{"formula": "SrPd2As4", "sg": "I4/mmm", "xc": "PBEsol", "density of states within about 0.4 eV of the Fermi level [states/eV per atom]": 0.365, "shear modulus (Hill average) [GPa]": 10.82, "Young's modulus (Hill average) [GPa]": 31.07, "elastic constant C11 [GPa]": 125.5, "elastic constant C12 [GPa]": 54.34, "elastic constant C13 [GPa]": 61.27}
{"formula": "Al4Pd3Ir", "sg": "R3, no. 146", "case": "V_Al[0] (next to 6 Al, 1 Ir and 6 Pd), 32-atom simulation cell", "xc": "LDA", "density of states within about 0.4 eV of the Fermi level [states/eV per atom]": 0.403}
{"formula": "CaZn2Al2", "sg": "Cmme", "case": "Si substituting for Al (5-fold site), 1 in 12", "xc": "PBEsol", "density of states within about 0.4 eV of the Fermi level [states/eV per atom]": 0.322}
{"formula": "In4IrBa", "sg": "Pmma, no. 51", "case": "Al_In (next to 2 Ir), substitution level 1/16", "xc": "PBEsol", "density of states within about 0.4 eV of the Fermi level [states/eV per atom]": 0.366}
{"formula": "GaRhY", "sg": "Pnma, no. 62", "case": "V_Ga[0], 24-atom simulation cell", "xc": "r²SCAN", "density of states within about 0.4 eV of the Fermi level [states/eV per atom]": 0.575}
{"formula": "Sn4Cu6Pd5Co", "sg": "Fmmm, no. 69", "xc": "HSE06", "density of states within about 0.4 eV of the Fermi level [states/eV per atom]": 0.300, "spin polarisation near the Fermi level [%]": 0.62, "largest spin moment on one atom [μB]": 1.987}
{"formula": "TaHfK2O6", "sg": "Fm-3m, no. 225", "case": "N_i[0], 40-atom simulation cell", "xc": "rev-vdW-DF2", "density of states within about 0.4 eV of the Fermi level [states/eV per atom]": 0.216}
{"formula": "SnLa2CaN", "sg": "P2/m, no. 10", "case": "S_N, substitution level 1/6", "xc": "r2SCAN+D3(BJ)-ATM", "density of states within about 0.4 eV of the Fermi level [states/eV per atom]": 0.532}
{"formula": "Cu3InO2", "sg": "Ibam, no. 72", "xc": "LDA", "density of states within about 0.4 eV of the Fermi level [states/eV per atom]": 0.136}
{"formula": "Ti3Zn3N", "sg": "Fd-3m", "case": "S substituting for N, 1 in 4", "xc": "HSE06", "density of states within about 0.4 eV of the Fermi level [states/eV per atom]": 0.492}
{"formula": "Ru4VSc3", "sg": "P4/mmm, no. 123", "case": "Nb_Sc (14-fold site), substitution level 1/12", "xc": "HSE12s", "density of states within about 0.4 eV of the Fermi level [states/eV per atom]": 0.305}
{"formula": "Ag2Au3Ba3", "sg": "Cmcm, no. 63", "xc": "r2SCAN+D3(BJ)-ATM", "density of states within about 0.4 eV of the Fermi level [states/eV per atom]": 0.419}
{"formula": "MoCrCaO6", "sg": "Cm, no. 8", "xc": "BLYP", "density of states within about 0.4 eV of the Fermi level [states/eV per atom]": 0.315, "spin polarisation near the Fermi level [%]": 73.52, "largest spin moment on one atom [μB]": 1.473}
{"formula": "Ni5GaSe8", "sg": "I-4m2", "case": "neutral Ni vacancy (6-fold site), 28-atom cell", "xc": "MGGAC", "density of states within about 0.4 eV of the Fermi level [states/eV per atom]": 0.611}
{"formula": "PdPtLa2Mg4", "sg": "Amm2, no. 38", "case": "Ba_La (next to 10 Mg and 3 Pd), substitution level 1/6", "xc": "HISS", "density of states within about 0.4 eV of the Fermi level [states/eV per atom]": 0.458}
{"formula": "Pd2GdO4", "sg": "I4_1/a, no. 88", "case": "Gd_Pd[0], 28-atom simulation cell", "xc": "PBEsol", "density of states within about 0.4 eV of the Fermi level [states/eV per atom]": 0.493, "spin polarisation near the Fermi level [%]": 16.56, "net spin moment of the cell [μB]": 33.76, "largest spin moment on one atom [μB]": 6.847}